Crystal  System  Functional  Remark  ΔE per adsorbed H₂O with respect to the clean film (negative when adsorption is favored) [eV]
t-HfO₂ (001) slab in vacuum (P42/nmc, 6 cation layers)  H₂O adsorbed on both surfaces at 4 per 25 Å² each, indexed to lattice parameters 3.6, 3.6 and 5.2 Å  HSE06 on r2SCAN+rVV10 geometries  the same calculation in r2SCAN+rVV10 missed its lab check; the film left that phase as it relaxed, and what it became depends on the search  -0.931
freestanding (111)-oriented film of cubic ZrO₂ (P-43m, 5 cation layers thick)  each surface carrying 2 added H₂O per 45 Å²  PBEsol on r2SCAN+rVV10 geometries  the same calculation in r2SCAN+rVV10 missed its lab check; the film left that phase as it relaxed, and what it became depends on the search; the bare film was held to its symmetry  -1.297
isolated slab with 8 metal-atom layers built from bulk ferroelectric Pca21 Hf₀.₅Zr₀.₅O₂ in the (101) orientation  [001] polar axis, Hf and Zr on alternating atomic planes, H₂O adsorbed on both surfaces at 4 per 37 Å² each  one-shot HSE06 on r2SCAN+rVV10 orbitals and geometries  the same calculation in r2SCAN+rVV10 missed its lab check; includes the effect of the field from its faces' net charge; it may have no barrier to the lower form; only metastable  -1.166